DFT results

* AlB2 (aluminum boride), (10-11) slab, thickness ≈ 10 Å, Mn substituted for the outermost Al: HSE06 work function 4.3 eV
* intermetallic Ca2RhIn8 (space group P4/mmm), neutral Rh-on-In antisite defect (Rh_In) (site 3 of 3), 33-atom cell, chemical potentials of the pure elements: r2SCAN+SOC (remark: doubtful: it includes the strain energy of another functional's geometry) energy of formation 0.7 eV
* MnRhCoZn (space group F-43m): PET-OMat-S (machine-learned potential) lowest optical phonon frequency at Γ (imaginary shown as negative) 173.7 1/cm
* HKRb2Te (space group P4/mmm), Te-site Bi (Bi_Te), sublattice concentration 1/8: optB86b-vdW M_tot per cell 0.999 μB
* Rb4IrO4 (rubidium iridium oxide) (space group C2/m), (010) facet, film thickness 9.7 Å: PBEsol work function 3.0 eV
* HfS2 (hafnium sulfide) (space group Fd-3m), (001) facet, film thickness 10.2 Å: r2SCAN+D3(BJ) ionization potential (IP) 6.1 eV
* AsGa4N2P (space group Cm): LDA (remark: doubtful: it includes the strain energy of another functional's geometry) formation energy from the elements -0.3 eV per atom
* intermetallic Sc5PtPd2 (space group Fmmm), neutral Sc-on-Pt antisite defect (Sc_Pt), supercell size: 32 atoms: r2SCAN+D3(BJ) average DOS within approximately ±0.4 eV of the Fermi level 1.025 states/eV per atom
* Ti8GaC4 (titanium gallium carbide) (space group C2/m), Ti-site Ta (Ta_Ti) (site 2 of 2), sublattice concentration 1/16: LDA average DOS within approximately ±0.4 eV of the Fermi level 0.613 states/eV per atom
* MgNi4Al8 (space group C2/m): LDA average DOS within approximately ±0.4 eV of the Fermi level 0.333 states/eV per atom
* intermetallic CoGa5 (space group I4/mcm), Ga-site Al (Al_Ga) (2-fold site), sublattice concentration 1/20: PET-MAD-S 1.6 (machine-learned potential) energy of substitution -0.3 eV
* ordered Ta0.25Nb0.75W (space group Pmmm): PBEsol bulk modulus B 254 GPa
* AsGa3In2P4 (space group Cm): r2SCAN lattice parameter a 6.937 Å, b 4.005 Å, lattice parameter c 16.64 Å
* intermetallic Hf5In (space group P4/mmm), (110) facet, film thickness 6.6 Å: HSE06 work function 4.0 eV
* zinc-blende HgSe (space group F-43m), P substituting for Hg, 1 in 16: SevenNet-0 (machine-learned potential) energy of substitution 1.3 eV
* GeSb4SnTe8 (space group C2/m), two-dimensional crystal, 2L: r2SCAN+rVV10 (remark: doubtful) hole effective mass (harmonic mean over directions) 0.254 mₑ
* orthorhombic Se2Si, Si-site Sb (Sb_Si), sublattice concentration 1/16: vdW-DF-C09 M_tot per cell 1 μB, max. atomic spin moment ms 0.268 μB
* intermetallic Sc2RuPd (space group P4/mmm): rev-vdW-DF2 average DOS within approximately ±0.2 eV of the Fermi level 0.322 states/eV per atom, average vF 4.847 10⁵ m/s
* ordered InP0.5Sb0.5 (space group P1), neutral P monovacancy (V_P) (site 1 of 2), supercell size: 36 atoms: HSE06 calculated widest gap in the density of states around EF 0.562 eV
* Co2AlSi (cobalt aluminum silicide) (space group Fm-3m), (110) facet, film thickness 7.9 Å: WC magnetization M 0.0 μ_B/atom
* intermetallic TaMnPt2 (space group I4/mmm), (100) facet, film thickness 3.9 Å: r2SCAN electron spin polarization in an energy window around EF -13.43 %, max. atomic spin moment ms 4.262 μB
* Cd2In2Si3SnSr8 (space group Fmm2): PBEsol formation energy from the elements -0.4 eV per atom
* In6AlN7 (indium aluminum nitride) (space group R3m), Al-site Sn (Sn_Al), sublattice concentration 1/4: PBEsol (remark: doubtful: it includes the strain energy of another functional's geometry) energy of substitution 2.3 eV
* MgPb4S2Se3 (space group R3m), (11-20) surface, 6.2 Å film: HSE06 (remark: doubtful: the cells may differ in a second way, such as a distortion that only some of them made, so their differences needn't come from the stated change) calculated energy gap 1.1 eV